Within DFT-r2SCAN, RaRhCuH₆ (radium rhodium copper hydride) in #14 is found to have a volume of 11 Å³ per atom.